First-principles data

YNiAl5 (#123) by GGA-PBEsol -> heat of formation -0.5 eV/atom